Crystal & Case & Functional & Remark & Charge state of lowest formation energy over the whole Ge band gap [e] \\
\hline
germanium dangling bond with three germanium neighbors after chlorine addition, close to the interface of SiO$_{2}$ with Ge(001) & 1.0 Å on the germanium side of interface no. 2 & HSE06 hybrid DFT & one site in one model; shallow levels aren't counted; a lower structure may be missing & 0.00 \\
Ge dangling bond back-bonded to three Ge atoms near the GeO$_{2}$/Ge(110) interface & 0.9 Å on the germanium side of interface no. 1 & TASK & one site in one model; shallow levels aren't counted & -1 \\
oxygen vacancy near the interface of germanium (001) with Al$_{2}$O$_{3}$ & interface 2: lower (001) Ge face in contact with Al$_{2}$O$_{3}$, site 0.6 Å inside a-Al$_{2}$O$_{3}$, coordinated by 1 Al + 2 Ge & TASK & one site in one model; shallow levels aren't counted & 0.00 \\